r2SCAN meta-GGA gives SnGeC [P-3m1] an enthalpy of formation of 0.45 eV per atom.

r2SCAN meta-GGA predicts that RhSCl [R-3m] has a shear modulus of 18 GPa and a Young's modulus E of 44 GPa.

r2SCAN+rVV10 gives PtC [P1] (remark: the magnetic order is undecided) a net magnetic moment μ of 0.04 μ_B/atom.

r2SCAN meta-GGA gives NaLiTi2H2F12 [C2/c] a ρ_calc of 2.44 g cm⁻³, a formation energy ΔEcp relative to the most competing phases of 19 meV atom⁻¹ and a crystal binding energy relative to isolated atoms of 4.63 eV per atom.

r2SCAN meta-GGA gives La3Nb2Ge2 [Pmma] a V/N of 26.2 Å³ per atom.

r2SCAN meta-GGA gives Zr2SiN4 [Cmmm] a ρ_calc of 5.33 g cm⁻³, a formation energy ΔEcp relative to the most competing phases of 100 meV atom⁻¹, a crystal binding energy relative to isolated atoms of 6.56 eV per atom and a N(EF) of 0.08 per eV per atom.

r2SCAN+U gives Cu3O2(O2) [P-1] an enthalpy of formation of -0.59 eV per atom.

r2SCAN+rVV10 gives the Hg3TlO2F3(11-20) surface [P6_3mc] an ionisation energy of 6.06 eV.

r2SCAN meta-GGA gives Si2CO6 [Imma] a ρ_calc of 2.44 g cm⁻³, a formation energy ΔEcp relative to the most competing phases of 17 meV atom⁻¹ and a crystal binding energy relative to isolated atoms of 6.23 eV per atom.

r2SCAN+rVV10 predicts that Ag22Cd17S8 [P-4m2] has a shear modulus of 23 GPa and a Young's modulus E of 64 GPa.

r2SCAN meta-GGA predicts that Ti2Rb4NH2OF15 [P1] has a computed bandgap of 3.82 eV.

r2SCAN meta-GGA predicts that TaY2O5 [C2/m] has an enthalpy of formation of -3.54 eV per atom.

r2SCAN meta-GGA gives FeCsSe2 [C2/c] a net magnetic moment μ of 0.00 μ_B/atom.

r2SCAN meta-GGA predicts that Au2Cr2C [P-3m1] has an enthalpy of formation of -0.03 eV per atom.

r2SCAN meta-GGA gives the trigonal Cs3Sb2Br9(0001) surface an ionisation energy of 5.66 eV.

r2SCAN meta-GGA gives Fe12Mo12C5 [F-43m] a V/N of 12.2 Å³ per atom.

r2SCAN meta-GGA predicts that Sn4CrTi [F222] has a net magnetic moment μ of 0.00 μ_B/atom.

r2SCAN meta-GGA gives MoBaS3 [P-6] a V/N of 27.7 Å³ per atom.

r2SCAN+rVV10 gives In2Zn2Se5 [Pc] a computed bandgap of 1.36 eV.

In experiments on Fe2NiO4 (inverse spinel, Fd-3m), the ordered moment is 4.86 μB (for Fe, tetrahedral A site, neutron diffraction). In experiments on Fe2NiO4 (spinel, Fd-3m), the saturation magnetisation is 0.34 T (298 K). r2SCAN+U predicts that Fe2NiO4 [Imma] has a largest atomic magnetic moment of 3.96 Bohr magnetons, a μ0M of 0.32 T and an energy by which FM order is favored over the best competing order of -187.3 meV per magnetic atom.

HSE06 hybrid DFT predicts that Hf4ScAuBa6O18 [Immm] has a computed bandgap of 2.79 eV.

HSE06 hybrid DFT predicts that K4CdSF4 [I4/mmm] has a computed bandgap of 0.97 eV.

r2SCAN meta-GGA gives SnGeS2 [P2_1] a ρ_calc of 4.16 g cm⁻³, a formation energy ΔEcp relative to the most competing phases of 70 meV atom⁻¹ and a crystal binding energy relative to isolated atoms of 3.57 eV per atom.

r2SCAN meta-GGA predicts that Np3Si [I4/mmm] has a net magnetic moment μ of 0.00 μ_B/atom.